## Au₈Ir in I4/mmm, tetragonal, (110) surface, 6.1 Å thin film
BEEF-vdW results
work function φ: 5.27 eV

## AlCoPu in P6̄2m, hexagonal, In_Al, dopant: In, 11.1%
PBEsol results
remark: doubtful
lattice parameter along the a axis: 6.633 Å
lattice constant c: 3.949 Å
avg. dopant–NN distance (12 neighbors): 2.921 Å
lattice volume change on a per-atom basis: 1.660 %

## Zn₃AuPt₂ in P4/mmm, tetragonal
PBEsol results
near-Fermi-level density of states (DOS, window half-width ≈ 0.2 eV): 0.258 states/eV per atom
Voigt–Reuss–Hill shear modulus: 47.83 GPa
E_Hill: 131.6 GPa
elastic stiffness coefficient c11: 250.8 GPa
elastic stiffness coefficient c12: 132.5 GPa
elastic stiffness coefficient c13: 157.0 GPa

## Cd₈S₂O₃SeTe₂ in Pmm2, orthorhombic
PBEsol results
formation energy per atom: -0.60 eV atom⁻¹

## GaCuPdCa in R3m, rhombohedral, (112̄0) surface, 4.3 Å thin film
HSE06 results
remark: doubtful
work function φ: 3.75 eV

## IrCa₂B in R3m, rhombohedral, neutral V_Ca (site 2 of 2), vs. pure elements, 28 atoms/cell
PET-MAD-S 1.6 (machine-learned potential) results
energy of formation: 1.66 eV

## YMg₂Sr in P4/mmm, tetragonal
MACE-MPA-0 (machine-learned potential) results
bulk elastic modulus: 29 GPa

## Ti2VSn, (110) film, about 12 Å thick (on the ordered crystal's own axes), with Pb for the outermost Sn
BEEF-vdW results
spin polarization ratio near the Fermi energy: -20.79 %
largest atomic spin magnetic moment: 1.130 Bohr magnetons

## InRhHf₄ in P4/mmm, tetragonal, (110) surface, 9.1 Å thin film
MVS results
near-Fermi-level density of states (DOS, window half-width ≈ 0.2 eV): 0.597 states/eV per atom

## ordered Si₀.₅Sn₀.₅ in Fmmm, orthorhombic, (001) surface, 21.9 Å film with H-terminated surfaces
rev-vdW-DF2 results
near-Fermi-level density of states (DOS, window half-width ≈ 0.2 eV): 0.053 states/eV per atom

## FeCo in P6̄m2, hexagonal
PBEsol results
lattice parameter along the a axis: 2.422 Å
lattice constant c: 3.867 Å
mass density: 9.706 g/cm3
average nearest-neighbor distance: 2.386 Å
mean separation ⟨d⟩ between iron and its 12 closest neighbors: 2.404 Å
expt.: FeCo (phase not stated): density = 8031 kg/m³

## Mg2In9Ga in P4/mmm, Sn substituting for In (site 1 of 4), 5.56% Sn
r2SCAN results
near-Fermi-level density of states (DOS, window half-width ≈ 0.4 eV): 0.406 states/eV per atom

## Pt₂ZrSe₅Te in Cm, monoclinic, isolated sheet, 2 layers thick
TASK results
remark: doubtful
electron affinity χ: 4.18 eV

## ordered Ga₀.₂₅Al₀.₇₅As in R3m, rhombohedral, Sn_Al (site 4 of 6), 1 out of 18
PBEsol results
remark: doubtful
M_tot per cell: 0.331 Bohr magnetons
largest atomic spin magnetic moment: 0.050 Bohr magnetons

## HfZrAsP in P63mc, Se substituting for P, 1 in 8
r2SCAN results
near-Fermi-level density of states (DOS, window half-width ≈ 0.4 eV): 0.280 states/eV per atom

## Sn₅TeSe₅ in P1̄, triclinic
r2SCAN+D3(BJ)-ATM results
near-Fermi-level density of states (DOS, window half-width ≈ 0.4 eV): 0.393 states/eV per atom

## SrS₂ in C2/c, monoclinic, Cl_S, 1 out of 16
r2SCAN+rVV10 results
remark: doubtful
M_tot per cell: 0.333 Bohr magnetons
largest atomic spin magnetic moment: 0.116 Bohr magnetons

## Rh₅Mg₂B₄ in Fmmm, orthorhombic
PET-OMAD-S (machine-learned potential) results
Voigt–Reuss–Hill shear modulus: 69.87 GPa
E_Hill: 183.6 GPa
ν (Hill average): 0.314

## VMg₅O₆ in C2/m, monoclinic, neutral Fᵢ, supercell of 36 atoms
r2SCAN results
calculated largest eigenvalue gap in the neighborhood of the Fermi level: 1.926 eV
calculated energy gap between occupied and unoccupied states: 0.225 eV

## Al₃IrLa in I4mm, tetragonal
PBEsol results
remark: without LO-TO splitting
maximum zone-center phonon frequency (no LO-TO splitting): 346 cm^-1

## PtRhW in I4mm, tetragonal
PBEsol results
average volume per atom: 14.7 Å³ per atom

## Ti3Fe4Ga in P4/mmm, (110) surface, 8.2 Å film
SOGGA results
near-Fermi-level density of states (DOS, window half-width ≈ 0.2 eV): 0.958 states/eV per atom
spin polarization ratio near the Fermi energy: -50.51 %
largest atomic spin magnetic moment: 1.611 Bohr magnetons

## NpSi₃ in P4/mmm, tetragonal, neutral V_Si (site 2 of 2), supercell of 32 atoms
LDA results
remark: doubtful
M_tot per cell: 1.487 Bohr magnetons

## Co3Al3Si in R-3m, Ga substituting for Si, 1 in 4
v2-sregTM results
remark: doubtful
M_tot per cell: 4.683 Bohr magnetons